DFT results

compound, method, remark, mass density ρm [g/cm³], mean coordination number, mean bond distance [Å], per-atom formation energy [eV/atom]
amorphous Cu59Zr41, r²SCAN, a learned potential made the glass, 7.612, 12.07, 2.841, -0.060